{"compound": "NiSe", "system": "sheet", "method": "PBEsol", "remark": "without LO-TO splitting", "highest Γ-point phonon frequency [cm⁻¹]": 278}
{"compound": "Co4Al3Si", "space_group": "R3", "system": "+0.8% biaxial strain in the (0001) plane", "method": "PBEsol", "remark": "doubtful", "E(ε) − E(0) [meV/atom]": 1.568, "mean in-plane stress σ∥ (positive = tensile) [GPa]": 2.687}